compound; symmetry; system; theory; computed electronic band gap [eV]
TaWMo2S8; Imm2; +1.2% biaxial strain in the (010) plane; optB88-vdW; 0.00
Ti2HfCN2; Immm, No. 71; -1.6% equibiaxial strain in (100); DFT (PBEsol); 0.00